Computed values

compound	symmetry	method	formation energy [eV/atom]
SnSi4	C2/m, no. 12	PET-OMAD-S (machine-learned potential)	0.08
Li2MgSnSe2Te2	C2	DFT-PBEsol	-0.76
Hf3WC4	Pm-3m	LAK	-0.73
In2Ga6Se7S	P3m1, no. 156	rVV10	-0.54